Simulation summary

amorphous Ge–As–Te (18 at.% Ge, 42 at.% As and 40 at.% Te)
functional: r2SCAN with HSE06's shift
remark: a learned potential made the glass; this method failed a lab check: Tauc gap, between like materials
theoretical Tauc gap: 0.700 eV

amorphous Ge–Sb–Se (22 at.% Ge, 12 at.% Sb and 66 at.% Se)
functional: r2SCAN with HSE06's shift
remark: a learned potential made the glass
index of refraction at 1550 nm: 2.620